{"compound": "orthorhombic SiS2", "space_group": "Ibam", "system": "Mg substituting for Si, 1 in 12", "method": "rVV10", "ΔE_sub [eV]": 1.4}
{"compound": "AsGa6N2P3", "space_group": "#156", "system": "Si_As, on 1 of 4 sublattice sites", "method": "DFT-PBEsol", "ΔE_sub [eV]": 0.8}
{"compound": "Ba3BiO", "space_group": "Pm-3m", "system": "In substituting for Bi, 1 in 8", "method": "PET-OMAD-S (machine-learned potential)", "ΔE_sub [eV]": 1.1}
{"compound": "IrSeSn", "space_group": "#14", "system": "In_Sn, on 1 of 12 sublattice sites", "method": "hybrid DFT (HSE06)", "remark": "doubtful: it includes the strain energy of another functional's geometry", "ΔE_sub [eV]": 0.9}
{"compound": "Ge2NiYZn", "space_group": "#119", "system": "Zr_Y, on 1 of 5 sublattice sites", "method": "DFT-PBEsol", "ΔE_sub [eV]": 1.1}
{"compound": "PdSiTi", "space_group": "#62", "system": "Bi_Ti, on 1 of 8 sublattice sites", "method": "PET-OMat-S (machine-learned potential)", "ΔE_sub [eV]": 3.6}
{"compound": "MgO3Zn2", "space_group": "#156", "system": "Li_Zn (site 4 of 4), on 1 of 16 sublattice sites", "method": "DFT (r2SCAN)", "ΔE_sub [eV]": 0.9}
{"compound": "TiW6", "space_group": "#166", "system": "Ta_Ti, on 1 of 4 sublattice sites", "method": "r²SCAN+SOC", "remark": "doubtful: it includes the strain energy of another functional's geometry", "ΔE_sub [eV]": 0.0}
{"compound": "N4NbTaTi2", "space_group": "#139", "system": "S_N (next to 1 Nb, 1 Ta and 4 Ti), on 1 of 20 sublattice sites", "method": "optB88-vdW", "remark": "doubtful: it includes the strain energy of another functional's geometry", "ΔE_sub [eV]": 2.6}
{"compound": "A15 IrV3", "system": "Sb_Ir, on 1 of 8 sublattice sites", "method": "hybrid DFT (HSE06)", "ΔE_sub [eV]": 2.3}
{"compound": "zeta-Cu10Sn3", "space_group": "#176", "system": "Bi_Sn, on 1 of 6 sublattice sites", "method": "r²SCAN+SOC", "remark": "doubtful: it includes the strain energy of another functional's geometry", "ΔE_sub [eV]": 1.2}
{"compound": "C54 Al2Ru", "system": "Zn_Ru, on 1 of 8 sublattice sites", "method": "PET-OMat-S (machine-learned potential)", "ΔE_sub [eV]": 3.1}
{"compound": "α-mercury sulfide", "system": "W_Hg, on 1 of 12 sublattice sites", "method": "DFT-PBEsol", "remark": "doubtful: it includes the strain energy of another functional's geometry", "ΔE_sub [eV]": 1.5}
{"compound": "AuInLaSr", "space_group": "#216", "system": "Ca_La, on 1 of 8 sublattice sites", "method": "r²SCAN+SOC", "ΔE_sub [eV]": 0.4}
{"compound": "Ca2Ga2Sr", "space_group": "#139", "system": "La_Sr, on 1 of 5 sublattice sites", "method": "r²SCAN+SOC", "ΔE_sub [eV]": -0.1}
{"compound": "C-type gadolinia", "system": "Mo_Gd (site 2 of 2), on 1 of 16 sublattice sites", "method": "DFT-PBEsol", "ΔE_sub [eV]": 6.5}